First-principles data

PET-OMAD-S (machine-learned potential) run on BiNbC2 (space group P63mc) (remark: doubtful: it includes the strain energy of another functional's geometry) finished: E_form = 0.8 eV/atom
DFT (PBEsol) run on InAg3O2 (space group Pmma) finished: E_form = -0.2 eV/atom
MACE-MPA-0 (machine-learned potential) run on tetragonal Nb4SiW (space group P4/mcc, No. 124) finished: E_form = -0.1 eV/atom
DFT (PBE) run on tetragonal AgInLa2Sb4 (space group P-4m2, No. 115) finished: E_form = -0.7 eV/atom